Computed values

* La$_{4}$Pt$_{6}$O$_{19}$ in I23: r²SCAN plasma energy ħω_p 0.67 eV, rms electron group velocity at E$_{F}$ 0.83 ×10⁵ m/s, figure of merit ρ$_{0λ}$ 96.3 ×10⁻¹⁶ Ω m², charge-current spin polarization P$_{j}$ -100 %